First-principles data

Formula & Space group & System & Method & Remark & Result \\
\hline
YWN3 & P21/m, no. 11 & N interstitial (N_i) & DD-RSH-CAM & further charges may be stable & transition level above valence band (-1/-3) 2.60 eV; transition level below conduction band (-1/-3) 0.16 eV \\
beta-trisilicon tetranitride & P63/m, no. 176 & Pd interstitial (Pd_i) & DD-RSH-CAM & - & transition level above valence band (-1/-2) 6.07 eV; transition level below conduction band (-1/-2) 0.85 eV \\
HfCuGa & P63/mmc, no. 194 & (10-12) surface, CuGa termination above 2 Hf & r2SCAN & - & outer atoms move out from slab middle (Cu) -0.37 Å; outer atoms move out from slab middle (Ga) -0.14 Å \\
Na2UF6 & P-3, no. 147 & (11-20) surface, half a plane of F termination above half a plane of F and F & r²SCAN+U & - & filled surface states above valence top 0.46 eV; tensile surface stress averaged over directions 0.6 N/m \\
Mg6PdO8 & Fm-3m & Mg migration by the interstitial mechanism, charge: 2, path: the easiest & HSE06 on a learned potential's paths & - & migration barrier 2.31 eV \\
Sr2P2S6 & P21/c, no. 14 & neutral missing P atom (V_P), P-rich & r2SCAN & - & unrelaxed formation energy 7.10 eV; change of net moment 1 μB \\
willemite-type zinc orthogermanate & - & (21-31) surface, Zn termination above Zn and O & r2SCAN & - & computed gap at face 2.11 eV \\
RbYO2 & R-3m, no. 166 & (10-14) surface, O termination above RbY, from the bulk band edges & HSE06 & - & electron affinity -0.5 eV \\
DyOF & R-3m & interstitial Dy & r²SCAN with HSE06 band edges & - & emission width at 300 K (hole capture at charge +2) 0.58 eV \\
beta-gallia & - & pair made of a C-on-O substitution and a Zn-on-Ga substitution (C_O–Zn_Ga) & PBE0 & the host may rearrange around C_O–Zn_Ga(+5); C_O–Zn_Ga(+5) may not be converged & transition level above valence band (+5/+3) 2.13 eV \\
Th6Mn23-type Zr6Fe23 & Fm-3m, no. 225 & (110) surface, half a plane of Fe termination above 2 Zr and, on the other side, half a plane of Fe termination above Zr2Fe11 & r2SCAN & - & mean surface energy 2.40 J/m²; mean tensile surface stress averaged over directions 1.7 N/m \\
Fe2P-type dimanganese phosphide & P-62m, no. 189 & (11-21) surface, 2 P termination above 2 Mn & r2SCAN & - & work function 4.4 eV \\
BaSr3Ti4O12 & I4mm, no. 107 & neutral missing O atom (V_O), site 8c at 0.25 0.25 0.51, O-rich & r2SCAN & - & formation energy 5.1 eV \\
SrZnSbF & P4/nmm & (102) surface, ending in ZnF over Sb & r2SCAN & - & outer atoms move out from slab middle (Zn) -0.35 Å; outer atoms move out from slab middle (F) -0.15 Å \\
Lu3B5O12 & Pmna, no. 53 & O interstitial (O_i) & r²SCAN with HSE06 band edges & - & transition level above valence band (-1/-2) 4.04 eV; transition level below conduction band (-1/-2) 3.13 eV \\
Sr3AlAs3 & Cmce, no. 64 & Se-on-As substitution (Se_As), site 16g at 0.16 0.2 0.62, in the growth that favours it most & r²SCAN+rVV10 with HSE06 band edges & - & formation energy with Fermi level at valence band top (charge +1) -0.34 eV; formation energy with Fermi level at valence band top (charge 0) 1.21 eV \\
molybdenite (molybdenum(IV) sulfide) & P63/mmc, no. 194 & antisite S on the Mo sublattice (S_Mo) & r²SCAN+rVV10 with HSE06 band edges & - & zero phonon line (hole capture at charge -1) 0.80 eV; relaxation energy (hole capture at charge -1) 0.03 eV; emission peak if radiative (hole capture at charge -1) 0.77 eV; emission width at 300 K (hole capture at charge -1) 0.09 eV \\
thortveitite-type YDS & - & neutral missing O atom (V_O), site 2c at 0 0 0.5, O-rich & r2SCAN & - & unrelaxed formation energy 6.72 eV; change of net moment 0.0 μB \\
Al8Ge & I4/mmm, no. 139 & (110) surface, half a plane of Al2Ge termination above 3 Al & r2SCAN & - & surface energy 0.9 J/m² \\
La3HfBi5 & P63/mcm, no. 193 & dilute Al solute & r²SCAN+rVV10 & it replaces Hf & heat of solution at saturation 1.02 eV; change of volume -1.0 Å³ per solute atom \\
Bi6VO12 & R-3 & (01-12) surface, ending in O over Bi and O & r2SCAN & - & surface energy 0.5 J/m² \\
LiCaGaN2 & P21/c, no. 14 & (100) surface, LiGa termination above N, from the bulk band edges & r2SCAN & - & ionization potential 3.8 eV \\
zinc-blende SiGe & F-43m & Sn on Ge's site next to interstitial O, an ordered alloy & HSE06 & Sn_Ge–O_i(0) can rearrange into a lower defect; shallow levels aren't counted & only stable charge 0 e \\
CoNi3Si4 & P21/m, no. 11 & (100) surface, half a plane of Ni termination above Si & r2SCAN & - & work function 4.5 eV \\